Calculated properties

Calculations on TiCr2Ir3 (space group P4/mmm) with r2SCAN meta-GGA yield a net moment of 0.57 μB per atom.